Simulation summary

Compound & Symmetry & System & Theory & Cell volume per atom [A^3/atom] \\
\hline
tetragonal N3 W4 & I4/mmm, #139 & at 4 GPa & DFT (PBE) & 11.1 \\
rhombohedral Cd1 Mn3 Te4 & R3m, #160 & +0.8% biaxial strain in the (0001) plane & DFT (PBE) & 33.6 \\